tantalum dioxyfluoride (Imma, no. 74), neutral V(O) (site 1 of 2), 32-atom cell, chemical potentials of the pure elements | MS-B86bl (remark: doubtful: it includes the strain energy of another functional's geometry) | E_f: 5.66 eV
Ge8S3Se4Te (Pm, no. 6), neutral V(Se) (site 4 of 4), 32-atom cell, chemical potentials of the pure elements | rev-vdW-DF2 (remark: doubtful: it includes the strain energy of another functional's geometry) | E_f: 2.11 eV